Simulation summary

PBEsol predicts that the (110) surface of Hf2MnIr (space group P4/mmm) (4.5 Å film) has a density of states within about 0.2 eV of the Fermi level of 0.938 states/eV per atom, a spin polarisation near the Fermi level of -28.64 % and a largest spin moment on one atom of 2.219 μB.

HSE06 gives a (001)-oriented slab of ordered Sc0.6Ga0.4N (≈8-Å-thick layer, film plane {110} in the underlying cubic frame, outermost N exchanged for P) a computed band gap of 0.00 eV.

WC gives platinum replacing gold (Pt_Au) (14-fold site) in Mg4Au3Cu (space group No. 166) (1 in every 12 substituted) a density of states within about 0.4 eV of the Fermi level of 0.274 states/eV per atom.

HSE06 predicts that beta-tridymite SiO2 (space group P63/mmc) has a lattice constant a of 5.231 Å, a lattice constant c of 8.537 Å, a density of 1.973 g/cm³, a mean distance to the nearest neighbour of 1.601 Å and a mean distance from Si to its 4 nearest neighbours of 1.601 Å. In the lab, it shows a = 5.01, c = 8.18 Å (α-tridymite, hexagonal cell) and a density of 2.2 g/cm³ (high tridymite, given as specific gravity).

PBEsol gives Cr8Sn (space group No. 139) a volume of 12.1 Å³/atom.

MGGAC predicts that Li3PrSb2 (space group No. 164) has a net magnetic moment of 0.36 μB/atom.

PBEsol predicts that Sc4PdGa3 (space group No. 123) has an elastic constant C33 of 110.8 GPa, an elastic constant C44 of 65.63 GPa, a Poisson's ratio (Hill average) of 0.322, a longitudinal speed of sound in a polycrystal of 5.004 km/s, a transverse speed of sound in a polycrystal of 2.563 km/s and an elastic Debye temperature of 326.4 K.

PBEsol gives V2AgS4 (space group No. 44) a reflectance at 589 nm of 40.86 %, a refractive index at 589 nm of 3.751, an extinction coefficient at 589 nm of 1.673, a refractive index at 193 nm of 1.402 and an extinction coefficient at 193 nm of 1.711.

SevenNet-l3i5+D3(BJ) (machine-learned potential) gives ordered K0.75Na0.25NbO3 (space group No. 229) (remark: doubtful: the cell and its end members may not have kept one structure) an energy of mixing from KNbO3 and NaNbO3 in the Pm-3m structure of 0.319 meV/atom.

vdW-DF gives the (1 1 0) surface of Sr2Sn2Bi (space group No. 65) (13.1 Å slab) a density of states within about 0.2 eV of the Fermi level of 0.406 states/eV per atom.

HSE06 predicts that the (1 1 0) surface of SrY3In2 (space group No. 26) (14.0 Å slab) (remark: doubtful: it includes the strain energy of another functional's geometry) has a surface energy of 1.02 J/m2.

r²SCAN+D3(BJ)-ATM predicts that Bi3Sb9Se10Cl2Te6 (space group No. 1) (short dopant–dopant distance) has a computed widest gap near the Fermi level of 0.599 eV and a computed gap between filled and empty levels of 0.000 eV.

PBEsol gives ordered HgSe0.5Te0.5 (space group No. 122) a volume of 31.6 Å³/atom.

HSE06 gives the (1 1 0) surface of CaY2Se4 (space group No. 74) (5.8 Å slab) an electron affinity of 2.94 eV.

PET-MAD-S 1.6 (machine-learned potential) predicts that hafnium replacing copper (Hf_Cu) (site 1 of 2) in kesterite Cu2ZnSnSe4 (space group No. 82) (1 in every 10 substituted) has a substitution energy of -0.10 eV.

MACE-MPA-0 (machine-learned potential) predicts that the (001) surface of Mg5In6Ga (space group Immm) (20.2 Å film) has a surface energy of 0.50 J/m2.

LDA+U predicts that the (0 1 0) surface of Cu2O3 (space group No. 43) (11.9 Å slab) has a computed band gap of 0.16 eV.

PBEsol+DMFT gives the (100) surface of Ir2Co (space group C2/m) (9.3 Å film) a largest lasting moment of a d shell in the paramagnet of 0.776 μB, a largest instantaneous moment of a d shell of 1.646 μB and a mass enhancement of the quasiparticles of 1.590.

HISS gives the (001) surface of Ti2TaMo6 (space group C2/m) (8.2 Å film) a work function of 3.74 eV.

TASK gives CoPt3Ni2Al5Cd (space group No. 1) (far configuration) (remark: not the ground state) a density of states within about 0.4 eV of the Fermi level of 0.317 states/eV per atom, a spin polarisation near the Fermi level of -10.20 %, a net spin moment of the cell of 3.235 μB and a largest spin moment on one atom of 1.629 μB.

r²SCAN+SOC gives Ca2Pd4InSn (space group No. 164) a computed band gap of 0.00 eV.

HSE06 predicts that a neutral gallium vacancy (V_Ga) (site 4 of 5) in a sheet of InGa5TeSe5 (36-atom host supercell) has a computed widest gap near the Fermi level of 1.850 eV, a net spin moment of the cell of 1 μB and a largest spin moment on one atom of 0.325 μB.

r²SCAN gives a neutral scandium-on-yttrium antisite defect (Sc_Y) (site 1 of 2) in ordered YSc0.5In0.5N2 (space group No. 25) (pure-element reservoirs, 32-atom supercell) a formation energy of -0.26 eV.

HSE06 gives the (0 0 1) surface of LaAuIn (space group No. 62) (12.3 Å slab) a computed band gap of 0.00 eV.

PBEsol gives the (11-20) surface of Y2Ga2Se (space group R-3m) (8.2 Å film) a work function of 3.79 eV.

EAM (force field) predicts that Ta5Fe (space group P4/mmm) (remark: without LO-TO splitting) has a highest zone-center phonon frequency of 198 cm-1.

rVV10 gives a 2D form of InGeTe3 (space group No. 162) (1-layer slab) a mean electron effective mass of 0.10 m_e.

HSE06 predicts that Zr2TiMoSe8 (space group No. 12) (remark: doubtful: it includes the strain energy of another functional's geometry) has a formation energy of -1.11 eV/atom.

r²SCAN gives a neutral H interstitial in Ba2CuGa3Ge4 (space group P-4m2) (30-atom cell, from the pure elements) a formation energy of 0.17 eV.

PBEsol+DMFT gives Hf2Mo2C3Si (space group No. 156) a largest lasting moment of a d shell in the paramagnet of 0.170 μB and a largest instantaneous moment of a d shell of 1.743 μB.

r²SCAN predicts that SrCuCrS3 (space group No. 11) has a formation energy of -1.33 eV/atom.

rev-vdW-DF2 predicts that the (010) surface of NaO3 (space group Imm2) (16.2 Å film) has a density of states within about 0.2 eV of the Fermi level of 0.350 states/eV per atom.